DFT results

At the r2SCAN+rVV10 level, a surface Ge atom (bonded to 3 O of the adsorbate; 2.4 Å above the adsorbate-free surface's top heavy atom) beside reacted RuO4 (split into GeHO3Ru (with GeH from the slab, on Ge) and O (on Ge)) on H–Ge(100)(2×1) with one Ge–H bond per dimer atom (adsorbed at a surface density of 0.78 × 10¹⁴ per cm²) (remark: other products may be lower) shows a shortest surface–adsorbate Ge–O distance of 1.85 Å and a longest surface–adsorbate Ge–O bond of 2.04 Å.